First-principles data

SrO₂ (110) surface (Immm, no. 71)
functional: DFT-r2SCAN
E_vac − E_VBM: 4.15 eV

tetragonal LiBO₂ (110) surface
functional: r²SCAN+rVV10
E_vac − E_VBM: 6.81 eV